First-principles data

Compound, Space group, System, Theory, Result
rhombohedral Al1 B6 O18 Sr6 Y1, No. 148, -, Boltzmann equation in r2SCAN, "ratio of coherence conductivity κ_c to total lattice thermal conductivity κ_L at 300 K (BTE with the r2SCAN functional) 16.10 %; lattice thermal conductivity anisotropy ratio κ_max/κ_min at 300 K (BTE, r2SCAN) 1.12; κ_lat along the lowest-conductivity axis (T = 300 K, BTE, r²SCAN) 2.30 W/(m K); mean relative spectral width of the phonon modes at 300 K from Boltzmann transport theory at the r²SCAN level 2.30 %; mean phonon thermal conductivity at 300 K calculated with the r2SCAN functional 2.39 W/(m K)"
hexagonal Ge1 Rh3 Sn2, No. 189, (11-21)-oriented surface, DFT-r2SCAN, surface energy σ 1.43 J m⁻²